DFT results

When RhAsSe [No. 198] (pressurized to 10 GPa) is calculated with r²SCAN+D3(BJ), the calculated band-gap energy is 1.26 eV. We ran PBEsol on GaBP2 [P-4m2] (+1% uniaxial strain along [001]) and found that its calculated band-gap energy is 0.16 eV. In the lab, unstrained Al2S3 (wurtzite) shows a band gap of 4.1 eV (298 K). We ran HLE17 on Al2S3 [No. 12] (fixed Ga2S3 cell) and found that its calculated band-gap energy is 2.90 eV. When RuMoBaAs2 [No. 119] is calculated with SCAN, the calculated band-gap energy is 0.00 eV. We ran HSE06 on Ge3SSeTe [No. 8] and found that its calculated band-gap energy is 0.80 eV. We ran HSE06 on AuBiOTe [P4/nmm] (on the lattice of AgBiOTe) and found that its calculated band-gap energy is 0.39 eV. We ran HSE06 on Ni3Zn [Pm-3m] (on the lattice of Ni3Al) and found that its calculated band-gap energy is 0.00 eV. We ran GW (G0W0 from r²SCAN) on TiNaKF6 [No. 149] and found that its calculated band-gap energy is 9.91 eV.